DFT results

RaIn2Po4 [I422] | r2SCAN+rVV10 | formation energy: -0.7 eV/atom
PrCo9Si4 [I4/mcm] | r2SCAN | formation energy: -0.4 eV/atom
LiTlSnTe2 [C2/m] | r2SCAN+rVV10 | formation energy: -0.5 eV/atom
Ta2CoNiIr2Zn2 [P-4m2] | r2SCAN | formation energy: -0.4 eV/atom
Zr11Co4Cu9 [Cmmm] | r2SCAN | formation energy: -0.2 eV/atom
La6SbAs2P3 [C2/m] | r2SCAN+rVV10 | formation energy: -1.8 eV/atom
LaMgCuGa [F-43m] | r2SCAN | formation energy: -0.3 eV/atom
Cs2GaH3P4O14 [P2_1/c] | r2SCAN | formation energy: -2.2 eV/atom
CaAg8Bi3 [P3m1] | r2SCAN | formation energy: -0.1 eV/atom
Ti2TaRh3 [P2/m] | r2SCAN | formation energy: -0.7 eV/atom
Tl2Nb6VCl18 [R-3] | r2SCAN+U | formation energy: -1.5 eV/atom
V3Pd5 [Cmmm] | r2SCAN | formation energy: -0.2 eV/atom
Y2CoNiSi4 [Amm2] | r2SCAN | formation energy: -0.8 eV/atom
MgMn2Rh3 [P4/mmm] | r2SCAN | formation energy: -0.4 eV/atom
La2Pd5 [Cccm] | r2SCAN | formation energy: -0.8 eV/atom
PuP4O12 [C2/m] | r2SCAN+U | formation energy: -2.6 eV/atom